Computed values

## H_i in amorphous InGaZnO$_{4}$ with a low mass density of 4.75 g/cm³, 168-atom sample no. 5
HSE06 (relaxed in HSE06) + transition-state theory with r2SCAN prefactors results
remark: a learned potential made the glass; the activation energy is too high, to judge by measurements
base-10 logarithm of the defect diffusivity in cm²/s at 100 °C, Fermi energy at the conduction band edge, with trapping at charge -1: -21.8
base-10 logarithm of the defect diffusivity in cm²/s at 200 °C, Fermi energy at the conduction band edge, with trapping at charge -1: -17.4
base-10 logarithm of the defect diffusivity in cm²/s at 300 °C, Fermi energy at the conduction band edge, with trapping at charge -1: -14.6
base-10 logarithm of the defect diffusivity in cm²/s at 400 °C, Fermi energy at the conduction band edge, with trapping at charge -1: -12.6

## amorphous SiO2 with 4.1 OH per nm², tricarbonyl(1,3-cyclohexadiene)ruthenium adsorbed on a full inhibitor layer of butylphosphonic acid (bound by BuPO3H2 + OH* → PC4H10O3* + H2O; 3.4 per nm²), less one molecule per cell,, 1.45 nm² cell
transition-state theory on HSE06-D3(BJ)//r2SCAN+rVV10 results
remark: not checked against measurements; one patch of a glass that a learned potential made; the slab has a lower form; with estimated vibrations
Arrhenius activation energy for molecular desorption (250 °C): 0.75 eV
log10 of the molecular desorption rate constant in s⁻¹ at 150 °C: 9.1
log10 of the molecular desorption rate constant in s⁻¹ at 250 °C: 10.9
log10 of the molecular desorption rate constant in s⁻¹ at 350 °C: 12.0

## bare (0001)-oriented ruthenium surface, ordered monolayer of the thiol C4H10S (R-SH → RS* + ½ H2, R = butyl), 3.97 molecules per nm², 1 per cell
optB88-vdW on rev-vdW-DF2 geometries results
remark: not checked against measurements
energy of reaction per attached molecule starting from the unfunctionalised substrate and the gas (negative if downhill): -2.46 eV

## clean (001) face of HfO$_{2}$ in the monoclinic phase, surface Hf atom (bonded to 4 O, and to Cl of the adsorbate; 0.5 Å below the adsorbate-free surface's top heavy atom) beside reacted MoO2Cl2 (split into ClMoO2 (on Hf and O) and Cl (on Hf)), coverage 0.95 per nm²
r2SCAN ΔSCF on r2SCAN+rVV10 geometries results
remark: its lab check passed, but had no case like this; the surface is metastable, as it has a lower form; its calibration, in a metal, may not carry over; other products may be lower; less sure for a transition metal in a compound
Hf 4f7/2 core-level binding energy (CLBE, from the surface's pre-adsorption vacuum level, aligned to one measured peak): 22.28 eV

## reaction Mo((CH3)3CN)2(N(CH3)2)2(g) + 7/2 CH3OH(g) → Mo(s) + 4 HN(CH3)2(g) + 7/2 CO(g) + 4 CH4(g)
ωB97M-V with measured sublimation enthalpies results
remark: this method missed its lab check
reaction enthalpy at 298 K: -0.38 eV